{"formula": "IrO2", "sg": "Pa-3, No. 205", "xc": "PW91", "lowest optical phonon frequency at Γ (imaginary shown as negative) [cm-1]": 183.6}
{"formula": "SnGe2SiO8", "sg": "P2/m", "xc": "MACE-MPA-0 (machine-learned potential)", "lowest optical phonon frequency at Γ (imaginary shown as negative) [cm-1]": 143.2}
{"formula": "Ta2AsP", "sg": "Imm2", "case": "+4.5% uniaxial strain along [010]", "xc": "DFT (PBE)", "lowest optical phonon frequency at Γ (imaginary shown as negative) [cm-1]": 127.4}
{"formula": "AgCu2Ga", "sg": "F-43m, No. 216", "case": "same cell size and shape as AgCu2Al", "xc": "MACE-MPA-0 (machine-learned potential)", "lowest optical phonon frequency at Γ (imaginary shown as negative) [cm-1]": 116.3}
{"formula": "In6AlAs7", "sg": "I-4m2", "xc": "PET-OMAD-S (machine-learned potential)", "lowest optical phonon frequency at Γ (imaginary shown as negative) [cm-1]": 34.53}
{"formula": "TiV", "sg": "Pmmn, No. 59", "xc": "DFT (PBEsol)", "lowest optical phonon frequency at Γ (imaginary shown as negative) [cm-1]": -66.84}
{"formula": "Li3LaBi2", "sg": "P-3m1, No. 164", "case": "-2% equibiaxial strain in (0001)", "xc": "DFT (PBEsol)", "lowest optical phonon frequency at Γ (imaginary shown as negative) [cm-1]": 64.61}
{"formula": "EuAg3Hg2", "sg": "Cmmm, No. 65", "xc": "SevenNet-0 (machine-learned potential)", "lowest optical phonon frequency at Γ (imaginary shown as negative) [cm-1]": 23.87}